Computed values

Crystal; System; Theory; Remark; ΔE_seg for the lowest-energy segregation site, bulk MoSi2 substitutional reference (negative = attractive) [eV]
B on the Si site at the (114)[1-10] symmetric tilt grain boundary in C11b MoSi2; one solute atom per 0.81 nm²; r²SCAN; not checked against measurements; -1.54